Al4N3P (R3m) by MS0 → density of electronic states g(E) within roughly 0.2 eV on either side of the Fermi level 0.080 states/eV per atom